## WSi2 (I4/mmm), randomly placed Si atoms on W sites, 5.8 per 100 lattice sites, or 17% of the W sites
PBEsol results
minimum W–W nearest-neighbor distance: 3.10 Å
minimum interatomic distance r_min for W-Si pairs: 2.51 Å
minimum Si–Si nearest-neighbor distance: 2.35 Å